Simulation summary

[r²SCAN] monoclinic ordered TiSi0.5Ge1.5 (C2, monoclinic), -0.5% axial strain in the [001] direction: DOS within ~0.2 eV of EF = 0.332 states/eV per atom, strain energy Es = 0.355 meV/atom, applied uniaxial stress (σ > 0 for tension) = -1.371 GPa
[GGA-PBE] orthorhombic ordered PtSi0.5Ge0.5 (Pmc21, orthorhombic), -0.75% axial strain in the [100] direction: V/N = 16 Å³/atom